When gaseous NiCl2(OMe2) (name: dichloro(dimethyl ether)nickel) is calculated with G0W0@ωB97X-D3(BJ)//ωB97X-D3(BJ) (remark: not checked against measurements), the binding energy of occupied level 25 (counted from the highest, with levels of like energy grouped) is 15.4 eV, the binding energy of occupied level 26 (counted from the highest, with levels of like energy grouped) is 15.5 eV, the binding energy of occupied level 27 (counted from the highest, with levels of like energy grouped) is 17.7 eV, the binding energy of occupied level 28 (counted from the highest, with levels of like energy grouped) is 17.8 eV, the binding energy of occupied level 29 (counted from the highest, with levels of like energy grouped) is 18.1 eV and the binding energy of occupied level 30 (counted from the highest, with levels of like energy grouped) is 22.7 eV.
We ran G0W0@ωB97X-D3(BJ)//ωB97X-D3(BJ) on gaseous TaCl3(OiPr)2 (name: trichlorodiisopropoxotantalum) (remark: not checked against measurements) and found that its binding energy of occupied level 25 (counted from the highest, with levels of like energy grouped) is 24.5 eV, its binding energy of occupied level 26 (counted from the highest, with levels of like energy grouped) is 24.7 eV, its binding energy of occupied level 27 (counted from the highest, with levels of like energy grouped) is 25.0 eV and its binding energy of occupied level 28 (counted from the highest, with levels of like energy grouped) is 31.1 eV.
When gaseous Ru(EtCp)Et(CO) (name: carbonyl(ethyl)(ethylcyclopentadienyl)ruthenium) is calculated with G0W0@ωB97X-D3(BJ)//ωB97X-D3(BJ) (remark: not checked against measurements), the binding energy of occupied level 25 (counted from the highest, with levels of like energy grouped) is 27.1 eV and the binding energy of occupied level 26 (counted from the highest, with levels of like energy grouped) is 33.3 eV.
When gaseous CoCp(C2H4) (name: (cyclopentadienyl)(ethylene)cobalt) is calculated with G0W0@ωB97X-D3(BJ)//ωB97X-D3(BJ) (remark: not checked against measurements), the binding energy of occupied level 25 (counted from the highest, with levels of like energy grouped) is 22.1 eV, the binding energy of occupied level 26 (counted from the highest, with levels of like energy grouped) is 24.2 eV and the binding energy of occupied level 27 (counted from the highest, with levels of like energy grouped) is 26.6 eV.
When gaseous SiF2(NHtBu) (name: (tert-butylamido)difluorosilicon) is calculated with G0W0@ωB97X-D3(BJ)//ωB97X-D3(BJ) (remark: not checked against measurements), the binding energy of occupied level 25 (counted from the highest, with levels of like energy grouped) is 24.8 eV, the binding energy of occupied level 26 (counted from the highest, with levels of like energy grouped) is 28.1 eV, the binding energy of occupied level 27 (counted from the highest, with levels of like energy grouped) is 36.9 eV and the binding energy of occupied level 28 (counted from the highest, with levels of like energy grouped) is 37.4 eV.
We ran G0W0@ωB97X-D3(BJ)//ωB97X-D3(BJ) on gaseous CoCp(CO)(NH3) (name: ammine(carbonyl)(cyclopentadienyl)cobalt) (remark: not checked against measurements; a ground state's spin is unsure) and found that its binding energy of occupied level 25 (counted from the highest, with levels of like energy grouped) is 26.2 eV, its binding energy of occupied level 26 (counted from the highest, with levels of like energy grouped) is 28.8 eV and its binding energy of occupied level 27 (counted from the highest, with levels of like energy grouped) is 33.9 eV.
We ran G0W0@ωB97X-D3(BJ)//ωB97X-D3(BJ) on gaseous CoCp(NMe3) (name: (cyclopentadienyl)(trimethylamine)cobalt) (remark: not checked against measurements) and found that its binding energy of occupied level 25 (counted from the highest, with levels of like energy grouped) is 25.8 eV and its binding energy of occupied level 26 (counted from the highest, with levels of like energy grouped) is 29.6 eV.
We ran G0W0@ωB97X-D3(BJ)//ωB97X-D3(BJ) on gaseous Ir(MeCp)(cod) (name: (1,5-cyclooctadiene)(methylcyclopentadienyl)iridium) (remark: not checked against measurements) and found that its binding energy of occupied level 25 (counted from the highest, with levels of like energy grouped) is 18.1 eV, its binding energy of occupied level 26 (counted from the highest, with levels of like energy grouped) is 19.0 eV, its binding energy of occupied level 27 (counted from the highest, with levels of like energy grouped) is 20.9 eV, its binding energy of occupied level 28 (counted from the highest, with levels of like energy grouped) is 21.5 eV, its binding energy of occupied level 29 (counted from the highest, with levels of like energy grouped) is 22.6 eV and its binding energy of occupied level 30 (counted from the highest, with levels of like energy grouped) is 23.8 eV.
When gaseous Ga(acac)2 (name: bis(acetylacetonato)gallium) is calculated with G0W0@ωB97X-D3(BJ)//ωB97X-D3(BJ) (remark: not checked against measurements), the binding energy of occupied level 25 (counted from the highest, with levels of like energy grouped) is 15.3 eV, the binding energy of occupied level 26 (counted from the highest, with levels of like energy grouped) is 15.6 eV, the binding energy of occupied level 27 (counted from the highest, with levels of like energy grouped) is 15.7 eV, the binding energy of occupied level 28 (counted from the highest, with levels of like energy grouped) is 16.1 eV, the binding energy of occupied level 29 (counted from the highest, with levels of like energy grouped) is 16.9 eV and the binding energy of occupied level 30 (counted from the highest, with levels of like energy grouped) is 17.1 eV.